DFT results

formula & symmetry & system & method & remark & surface formation energy [J/m²] \\
\hline
(10-14) Y$_{2}$Ti$_{2}$Co$_{15}$ surface & R-3m & - & r²SCAN & - & 2.2 \\
(1 1 1) UVC$_{2}$ surface & Pnma & - & r²SCAN & - & 2.4 \\
Pd2PbBi & Cm & (001) surface & r²SCAN & - & 0.5 \\
In4Se3S2 & C2/m & (20-3) surface & r2SCAN+rVV10 & - & 0.3 \\
(11-23) Li$_{2}$ReBr$_{6}$ surface & P-31m & - & r2SCAN+rVV10 & - & 0.2 \\
CS2 & Cmce & (110) surface & r2SCAN+rVV10 & - & 0.1 \\
Al$_{7}$BiGd$_{8}$O$_{24}$(100) surface & P$\bar{1}$, No. 2 & - & r²SCAN & may be polar & 1.3 \\
(2 2 1) Mo$_{2}$RuB$_{2}$ surface & Pnnm & - & r²SCAN & - & 2.7 \\
(1 1 2) Ta$_{2}$V$_{3}$Si$_{3}$ surface & I4cm & - & r²SCAN & - & 2.5 \\
(0 2 1) YSn$_{2}$ surface & Cmcm & - & GGA-PBEsol & - & 1.0 \\
(1 0 2) RbCdBr$_{3}$ surface & Pnma & - & r2SCAN+rVV10 & - & 0.3 \\
(1 1 0) V$_{47}$WN$_{24}$ surface & Cm & - & r²SCAN & - & 3.1 \\
(1 0 2) Ca$_{3}$PtZn$_{2}$ surface & Pnma & - & r²SCAN & - & 0.7 \\
TiNiIr2 & P4/mmm & (101) surface, no spin & r²SCAN & - & 2.9 \\
(1 1 0) NiV$_{2}$O$_{6}$ surface & C2/c & - & r2SCAN+U+rVV10 & - & 0.6 \\
(10-11) BaCa$_{2}$In$_{6}$O$_{12}$ surface & P-6 & - & r²SCAN & - & 1.4 \\
Na4HgO3 & C2/c & (13-1) surface & r²SCAN & - & 0.3 \\
(1 1 2) gamma-ZrH surface & - & - & r²SCAN & - & 1.8 \\
(1 1 1) elpasolite Cs$_{2}$NaYF$_{6}$ surface & - & - & r²SCAN & - & 0.4 \\
(1 1 1) Nb$_{36}$CrSi$_{23}$ surface & Pmm2 & treated as non-magnetic & GGA-PBEsol & - & 2.5 \\
SrSc2O4 & Pnma & (410) surface & r²SCAN & - & 1.4 \\
Zr4PtAl & I422 & (103) surface & r²SCAN & - & 1.9 \\
(1 1 1) NaLuCl$_{4}$ surface & Pbcn & - & r²SCAN & - & 0.2 \\
CrB-type ZrAl & Cmcm & (010) surface & r²SCAN & - & 1.9 \\
(0 1 0) La$_{5}$IrAu$_{2}$ surface & Pbam & - & r2SCAN+rVV10 & perhaps lowered by a distortion & 0.8 \\
(2 1 1) B2 NiGa surface & - & treated as non-magnetic & GGA-PBEsol & - & 1.5 \\
(0 1 7) Ag$_{4}$Al$_{3}$ surface & Immm & - & r²SCAN & - & 0.9 \\
(1 1 1) Sc$_{6}$Rh$_{2}$Sn surface & Immm & - & r²SCAN & - & 1.4 \\
(1 0 5) Gd$_{5}$Ni$_{2}$Bi surface & I4/mcm & - & r²SCAN & - & 0.9 \\
(0 0 1) Sr$_{2}$NiRh surface & Amm2 & - & r²SCAN & - & 0.4 \\
(30-32) hexagonal Pd$_{2}$Ge surface & P-62m & - & r²SCAN & - & 1.3 \\
SnGeSe2 & Pmc21 & (001) surface & r2SCAN+rVV10 & - & 0.3 \\